First-principles data

Formula; Symmetry; System; Functional; Remark; net magnetic moment μ [μB per atom]
CeSbTe; -; slab cut parallel to the (001) plane, roughly 9 Å in thickness, outermost Te sites occupied by S; WC; -; 0.23
NiIr₃(112̄0) surface; P6̄m2; film thickness 5.4 Å; r2SCAN; doubtful; 0.20
MnSnAgTe₃(010) surface; P2₁/m; film thickness 8.1 Å; r2SCAN; -; 0.67
MoZnF₆(112̄0) surface; R3̄; film thickness 5.2 Å; r2SCAN+rVV10; -; 0.25